{"compound": "gallium(III) antimonide-I", "system": "Cr_i center, dopant-favourable growth limit, μ_Cr − μ_Cr(elemental) = -0.08 eV", "method": "r²SCAN+rVV10 with HSE06 band edges", "remark": "an unsure finite-size correction; a lower state may be missing; the defect may not keep this charge in a larger cell; not checked against measurements", "formation energy with Fermi level at valence band top (charge +2) [eV]": 1.48}
{"compound": "thermal ALD cycle MoF6 → purge → SiH3Cl → purge for MoSi2 on Si-terminated MoSi2(112) of the tetragonal phase", "system": "doses: 10 Pa for 2 s then 100 Pa for 10 s, with 5 s purges", "method": "a mean-field microkinetic model on rev-vdW-DF2 (worse than guessing on published processes)", "remark": "this model missed its lab check; some by-products' volatility is assumed; saturation is unsure, as dense layers rebuild the surface; rests on which adsorbates are assumed to crowd each other; the precursor may go on decomposing, so the real window may end far lower; a dose's limit may be the assumed depth at some temperatures", "lowest temperature of the ALD window (scanned from 50 to 400 °C) [°C]": 400, "highest temperature of the ALD window (scanned from 50 to 400 °C) [°C]": 400}
{"compound": "zinc blende boron monoarsenide", "system": "Ge_B center, charge +1, atom: As with 3 B at 2.05 Å and 1 Ge at 2.32 Å, 2.3 Å from the defect", "method": "r²SCAN ΔSCF", "remark": "such values missed their lab check", "core-level As 3d binding-energy shift (relative to the perfect crystal) [eV]": 0.60, "initial-state part of the As 3d shift (relative to the perfect crystal) [eV]": 0.67, "final-state (screening) part of the As 3d shift (relative to the perfect crystal) [eV]": -0.07}
{"compound": "germanium-I", "system": "Pd_i center, dopant-favourable growth limit, μ_Pd − μ_Pd(elemental) = -0.84 eV", "method": "r²SCAN with HSE06 band edges", "remark": "an unsure finite-size correction; a lower state may be missing; not checked against measurements", "formation energy with Fermi level at valence band top (charge 0) [eV]": 2.02, "formation energy with Fermi level in mid gap [eV]": 2.02}
{"compound": "low-density amorphous InGaZnO4 (4.75 g/cm³)", "system": "O atom (bonded to 1 In and 3 Ga; 3.86 Å from the defect) at interstitial H (charge -1; as a hydroxyl; nearest metals Ga at 2.5 Å, Zn at 2.7 Å, In at 2.8 Å, In at 3.1 Å and In at 3.1 Å)", "method": "LAK on r²SCAN geometries", "remark": "such values missed their lab check; a learned potential made the glass; metals trap two of the electrons, and in HSE06 such forms are almost never as stable as charge +1; includes a lasting rearrangement of the glass", "quadrupole coupling C_Q of ¹⁷O [MHz]": 2.98}
{"compound": "CrB-type yttrium monosilicide", "system": "J ⟂ [100] within the (001) surface plane, single crystal, Fuchs-Sondheimer-type diffuse surfaces with p = 0", "method": "r²SCAN + a Boltzmann size-effect model", "remark": "not checked against measurements; its bulk resistivity comes from a calculation that missed its lab check", "thin-film resistivity at 295 K (5 nm thick) [μΩ cm]": 99.2, "thin-film resistivity at 295 K (10 nm thick) [μΩ cm]": 68.2, "thin-film resistivity at 295 K (20 nm thick) [μΩ cm]": 51.9}
{"compound": "gaseous Me2S2⁻", "system": "doublet, anion of: dimethyl disulfide", "method": "ωB97X-D3(BJ)", "C-H bond length [Å]": 1.094, "C-S bond length [Å]": 1.809, "S-S distance [Å]": 2.722}
{"compound": "the gas-phase dissociation ZrCl3(NHMe)⁻ → ZrCl2(NHMe) + Cl⁻", "method": "ωB97M-V//ωB97X-D3(BJ)", "remark": "not checked against measurements", "dissociation energy at 0 K [eV]": 2.47}
{"compound": "e + Al(GeH3)Cl2 → GeH3 + AlCl2+ + 2e (dissociative ionization, gas phase)", "method": "ωB97M-V//ωB97X-D3(BJ)", "remark": "not checked against measurements", "thermochemical threshold energy at 0 K [eV]": 10.70}
{"compound": "Cl/Si(100)-(2×1) with Cl-Si-Si-Cl dimers", "system": "etch step (*Si)2SiCl2 + HF(g) → (*Si)SiCl2F + *SiH (HF breaking the Si-Si back bond; once the site has reacted with 1 Cl2), lateral cell size: 1.18 nm²", "method": "r²SCAN+rVV10", "remark": "includes the strain of a crowded layer", "zero-point correction to the activation barrier (from the adsorbed state) [eV]": -0.05, "zero-point correction to the transition-state energy (relative to the separated reactants) [eV]": -0.01, "zero-point correction to the adsorption energy before reaction [eV]": 0.04, "zero-point correction to the reaction energy (from the separated reactants to the product) [eV]": 0.05}
{"compound": "gaseous RhCp(OH2)", "system": "name: aqua(cyclopentadienyl)rhodium", "method": "ωB97X-D3(BJ)", "zero-point energy [eV]": 2.930}
{"compound": "amorphous Al2O3 with 7.2 OH/nm²", "system": "MoO2Cl2 adsorbed on a full inhibitor layer of dichlorodimethylsilane (bound by SiMe2Cl2 + H* → SiC2H6Cl* + HCl; 3.6 per nm²), less one molecule per cell,, 1.11 nm² periodic slab model", "method": "transition-state theory on r²SCAN+rVV10", "remark": "not checked against measurements; one patch of a glass that a learned potential made; the slab has a lower form; with estimated vibrations", "Arrhenius activation energy of molecular desorption (400 °C) [eV]": 0.51, "log10 of the prefactor of molecular desorption in s⁻¹ (400 °C)": 16.4, "log10 of the rate constant of molecular desorption in s⁻¹ (250 °C)": 11.5, "log10 of the rate constant of molecular desorption in s⁻¹ (400 °C)": 12.6}
{"compound": "freestanding (110)-oriented monoclinic HfO2 (P21/c) thin film with a thickness of 8 cation layers", "system": "no adsorbates", "method": "r²SCAN+rVV10", "remark": "not checked against measurements", "mean bond length in cation layer 1 (counted from the surface, mean of both faces) [Å]": 2.063, "mean bond length in cation layer 2 (counted from the surface, mean of both faces) [Å]": 2.122, "mean bond length in cation layer 3 (counted from the surface, mean of both faces) [Å]": 2.117, "mean bond length in cation layer 4 (counted from the surface, mean of both faces) [Å]": 2.123}
{"compound": "the gas-phase dissociative electron attachment e⁻ + GeF3 → GeF2 + F⁻", "method": "r²SCAN-D4//ωB97X-D3(BJ)", "remark": "not checked against measurements", "thermochemical threshold energy at 0 K [eV]": -0.23}
{"compound": "Si(nPr)(OMe)3 adsorbed on amorphous Si2N2O with 1.7 NH2, 3.4 OH and 3.4 NH per nm²", "system": "molecularly adsorbed at 0.85 per nm²", "method": "r²SCAN+rVV10", "remark": "not checked against measurements; one small patch, and a learned potential made the glass; the surface is metastable, as it has a lower form", "adsorption energy (negative if bound) [eV]": -0.92}
{"compound": "gaseous Hf(OMe)4(NCMe)⁻", "system": "doublet, anion of: (acetonitrile)tetramethoxohafnium", "method": "ωB97X-D3(BJ)", "Hirshfeld spin population on the acetonitrile ligand": 0.91}
{"compound": "gas-phase dissociation Hf(NMe2)(OH) → Hf(NMe2) + OH", "method": "r²SCAN-D4//ωB97X-D3(BJ)", "remark": "not checked against measurements", "bond dissociation energy at 0 K [eV]": 5.41}
{"compound": "bare ruthenium(0001)", "system": "reaction [C5H5N]* + Ru(chd)(CO)3 → [C5H5N]Ru(chd)(CO)2* + CO (Ru(chd)(CO)3 = tricarbonyl(1,3-cyclohexadiene)ruthenium) at a full inhibitor layer of pyridine (bound by pyridine → pyridine*; 2.5 per nm²), supercell area 1.57 nm², p_gas = 10 Pa", "method": "transition-state theory on optB88-vdW//r²SCAN+rVV10", "remark": "not checked against measurements; with estimated vibrations", "log10 of the rate constant of the reaction from the adsorbed state in s⁻¹ (250 °C)": -4.8}
{"compound": "F at an interstitial site in amorphous In-Ga oxide (In:Ga = 2:1 at. ratio)", "system": "fluoride when the charge is -1, F bridging Ga, In and In at 2.04, 2.41 and 2.49 Å respectively, Fermi level at the CB minimum, chemical potential set by ½F2", "method": "HISS", "remark": "a learned potential made the glass; not checked against measurements; one site in one model", "formation energy (charge -1) [eV]": -3.60}
{"compound": "a Si dangling bond (backed by two Si and one Ge) near the interface of nitrided SiO2 on Si0.75Ge0.25(110) strained to Si", "system": "0.6 Å into the Si0.75Ge0.25 from interface 1, total charge 0, reaction: Si• + H2 → Si-H + H", "method": "HSE", "remark": "one path at one site in one model; the released atom ends up bonded, not free; an end point may not be fully relaxed; this method missed its lab check", "energy of the initial state relative to the neutral dangling bond alone and H2 in the gas [eV]": 0.29, "reaction energy from separated reactants to separated products [eV]": 1.10}
{"compound": "free-standing rock-salt (Fm-3m) ZnO(110) slab with 12 cation layers", "system": "no adsorbates", "method": "one-shot HSE06 on r²SCAN+rVV10 orbitals and geometries", "remark": "not checked against measurements", "surface energy (mean of both faces) [J/m²]": 1.63, "energy relative to the bulk wurtzite (P63mc) phase [meV per cation]": 474.4, "energy of the crystal that it was cut from relative to the bulk wurtzite (P63mc) phase [meV per cation]": 256.7}
{"compound": "a free-standing (100) film of 4 cation layers cut from polar orthorhombic (Pca21) Hf0.5Zr0.5O2", "system": "polar axis c, Hf and Zr in alternate planes, with 2 H2O taken up on each face per 26 Å² cell", "method": "r²SCAN+rVV10", "remark": "not checked against measurements; sensitive to the arrangement of H; the k-mesh can miss a band edge", "electron affinity (from the bulk band edge, polarization's positive face) [eV]": 1.58, "electron affinity (from the bulk band edge, polarization's negative face) [eV]": 1.89}
{"compound": "NiAl(110) with 4.3 Cl per nm² on its terrace", "system": "etch step *AlCl + *Cl → AlCl2(g) (the Al is an adatom, and takes Cl from the terrace), 0.92 nm² cell", "method": "RPBE//r²SCAN+rVV10", "remark": "not checked against measurements; a higher saddle may lie on the way", "activation barrier [eV]": 0.04, "reverse barrier (from the adsorbed products) [eV]": 0.56}
{"compound": "amorphous Ga-Zn oxide (Ga:Zn = 1:2)", "system": "Ga atom (bonded to 4 O; 3.61 Å from the defect) at an O vacancy holding one H (charge +1; as H on metal; the missing O was bonded to 2 Ga and 2 Zn; nearest metals Ga at 1.7 Å, Zn at 2.5 Å, Zn at 2.7 Å, Zn at 3.4 Å and Ga at 3.6 Å)", "method": "r²SCAN", "remark": "not checked against measurements; a learned potential made the glass; includes a lasting rearrangement of the glass; without the cell's charged background, about 0.2 eV higher per unit of positive charge; with the core hole its sign may differ", "initial-state Ga 1s binding-energy shift (relative to its element's mean in the defect-free film) [eV]": -0.13, "initial-state Ga 1s binding-energy shift (relative to the same atom without the defect) [eV]": -0.19}